Simulation summary

| Formula | System | Method | Remark | Mean net atomic charge (Bader) before modification, surface Hf that gains 1 added F neighbours [e] | Post-modification mean Bader charge of surface Hf bound to 1 added F [e] | d_bb(Hf–O), mean over intact back bonds, before modification, surface Hf bonded to 1 added F [Å] | avg. Hf-O back bond length, modified surface, intact bonds, surface Hf with 1 added F [Å] |
|---|---|---|---|---|---|---|---|
| initially clean monoclinic HfO2(-111) with 10.7 × 10¹⁴ O atoms per cm² replaced, each by 2 F atoms | 1.31 nm² surface cell | r2SCAN+rVV10 | a rebuilt layer, which a real surface needn't reach | 2.73 | 2.75 | 2.146 | 2.128 |